First-principles data

HSE06 predicts that Sr2PtZn in P4/mmm, No. 123 has a theoretical E_gap of 0.0 eV. HSE06 predicts that CoPt3 in I4/mmm has a theoretical E_gap of 0.0 eV. HSE06 predicts that Zr3Li3Cu2 in P-62m, No. 189 has a theoretical E_gap of 0.0 eV. HSE06 predicts that RbIrSe2 in R3m, No. 160 (at the lattice parameters of KIrSe2) has a theoretical E_gap of 2.0 eV. LDA predicts that AgCuGa2Se2Te2 in C2, No. 5 (remark: doubtful: the gap is so narrow that the bands may be crossed or inverted) has a theoretical E_gap of 0.1 eV. r2SCAN gives In2BP3 in I-4m2 a theoretical E_gap of 0.6 eV. optPBE-vdW predicts that AlB2N3 in P3m1, No. 156 (uniaxial strain ε = -0.5% along [11-20]) has a theoretical E_gap of 3.2 eV. r2SCAN-L gives FeB-type TiSi a theoretical E_gap of 0.0 eV. When it is measured, the band gap is 0 eV (metallic, no gap). HSE06 gives Ba3SrAu2O4Cl2 in Cm a theoretical E_gap of 3.6 eV. LDA gives Rb4SeTe in R-3m (-2.4% biaxial strain in the (11-20) plane) a theoretical E_gap of 1.5 eV. HSE06 gives ScCoFeGe2 in I-4m2 a theoretical E_gap of 0.0 eV. HSE06 predicts that CdHgSSe in P3m1, No. 156 has a theoretical E_gap of 0.5 eV. PBEsol+DMFT gives WV2 in I41/amd, No. 141 a theoretical E_gap of 0.0 eV. PBEsol gives Pd2Tl3 in P-3m1, No. 164 ((10-10) biaxial strain, ε = -2.4%) a theoretical E_gap of 0.0 eV. revM06 gives GaAl3AsSb3 in P3m1, No. 156 (uniaxial strain ε = +1.2% along [0001]) a theoretical E_gap of 1.7 eV. PBEsol predicts that ScZnGaIn in Pmmm, No. 47 has a theoretical E_gap of 0.0 eV.